{"formula": "tetragonal Mn4CoPd2Ni", "sg": "I4/mmm", "xc": "PBEsol+DMFT", "largest local d moment surviving at long times in the paramagnet [μ_B]": 3.742, "max. instantaneous d moment [μ_B]": 3.855}
{"formula": "trigonal SrCaGe", "sg": "P31m", "case": "Ta on the Sr site, 1-in-9 replacement", "xc": "WC", "remark": "doubtful: it includes the strain energy of another functional's geometry", "ΔE_sub [eV]": 3.6}
{"formula": "tetragonal K2MgCl2I2", "sg": "I4/mmm", "case": "Te on the Cl site, 1-in-10 replacement", "xc": "DFT (LDA)", "remark": "doubtful: it includes the strain energy of another functional's geometry", "ΔE_sub [eV]": 4.3}
{"formula": "tetragonal Fr5HF4", "sg": "I4/m", "xc": "DFT-PBEsol", "calculated min. direct gap [eV]": 3.283}
{"formula": "monoclinic indium tantalate", "case": "Ge on the In site, 1-in-4 replacement", "xc": "N12", "remark": "doubtful", "total spin moment per cell [μ_B]": 0.354, "largest atomic spin magnetic moment [μ_B]": 0.097}
{"formula": "trigonal Sr3P2 (strontium phosphide)", "sg": "P-3m1", "xc": "DFT-PBEsol", "electron effective mass m* [m0]": 0.43}
{"formula": "orthorhombic LaFeSi2", "sg": "Cmcm", "xc": "MACE-MPA-0 (machine-learned potential)", "volume per atom [A^3/atom]": 18}
{"formula": "ZrTa4C3", "sg": "P63/mmc", "case": "Hf substituting for Zr, 16.7% Hf", "xc": "DFT-PBEsol", "electronic density of states near the Fermi level (within about 0.4 eV) [states/eV per atom]": 0.500}
{"formula": "B2 VRu", "sg": "Pm-3m", "case": "Si substituting for V, 1 in 16", "xc": "DFT-PBEsol", "ΔE_sub [eV]": -1.9}
{"formula": "tetragonal In5PAs4", "sg": "I4/mmm", "xc": "MACE-MPA-0 (machine-learned potential)", "remark": "without LO-TO splitting", "highest Γ-point phonon frequency [cm^-1]": 217}
{"formula": "Sc5Al3N8", "sg": "P2/m", "case": "O substituting for N (site 2 of 4), 1 in 16", "xc": "DFT-HSE06", "remark": "doubtful: it includes the strain energy of another functional's geometry", "ΔE_sub [eV]": -2.5}
{"formula": "rhombohedral SrCu3", "sg": "R-3m", "xc": "PET-MAD-S 1.6 (machine-learned potential)", "bulk modulus B0 [GPa]": 57}
{"formula": "Ag2V3S6Te", "sg": "P-62m", "xc": "r²SCAN+rVV10", "remark": "doubtful: it includes the strain energy of another functional's geometry", "heat of formation [eV/atom]": -0.9}
{"formula": "(100) orthorhombic BeCd4Te5 surface", "sg": "Imm2", "case": "film 6.7 angstroms in thickness", "xc": "DFT-r2SCAN", "surface energy γ [J m⁻²]": 0.3}
{"formula": "Cu2Sb-type manganese aluminum germanide", "sg": "P4/nmm", "case": "Co on the Al site, 1-in-8 replacement", "xc": "DFT-HSE06", "electronic density of states near the Fermi level (within about 0.4 eV) [states/eV per atom]": 0.282, "DOS spin polarization near EF [%]": -20.33, "total spin moment per cell [μ_B]": 27.92, "largest atomic spin magnetic moment [μ_B]": 3.562}
{"formula": "tetragonal Hf2Nb2CN3", "sg": "P4/mmm", "case": "neutral antisite Hf on the Nb sublattice, 32-atom host supercell", "xc": "r²SCAN+SOC", "electronic density of states near the Fermi level (within about 0.4 eV) [states/eV per atom]": 0.374}